First-principles data

r2SCAN meta-GGA gives NaZnF3 (Pnma) (+3% biaxial strain in the (001) plane) a m$_{e}$* of 0.50 m0.

WC predicts that B$_{4}$AlSbAs$_{4}$ (Cm) (under +3% shear between [010] and [001]) (remark: doubtful) has a m$_{e}$* of 0.41 m0.

rVV10 gives ZrPtS4 (C2/m) (+0.8% uniaxial strain along [001]) a m$_{e}$* of 0.39 m0.

DFT (PBE) predicts that Lu$_{2}$GeSiO$_{7}$ (Pm) has a m$_{e}$* of 0.46 m0.

DFT (PBE) predicts that Ge$_{2}$SiN$_{4}$ (Imma) (-2% (001) biaxial strain) has a m$_{e}$* of 0.39 m0.

DFT (PBE) predicts that SrAl$_{6}$HfO$_{12}$ (C2) has a m$_{e}$* of 0.62 m0.

PBE+D3(BJ) predicts that Sn$_{3}$S$_{4}$Se$_{2}$ (Cm) (-0.75% (001) biaxial strain) (remark: doubtful) has a m$_{e}$* of 0.34 m0.

DFT (PBE) gives GeHfO$_{3}$ (Amm2) a m$_{e}$* of 0.57 m0.

DFT-LDA predicts that a 2D form of Sb$_{2}$Se$_{3}$ has a m$_{e}$* of 0.12 m0.

DFT (PBE) gives SrBaZr2O6 (I-42m) a m$_{e}$* of 0.69 m0.

PBE+D3(BJ) gives ordered Ga$_{0.625}$Al$_{0.375}$Te (P3m1) a m$_{e}$* of 0.31 m0.

DFT (PBEsol) gives I$_{2}$O$_{5}$ (P2$_{1}$/c) (-3% (010) biaxial strain) a m$_{e}$* of 0.81 m0.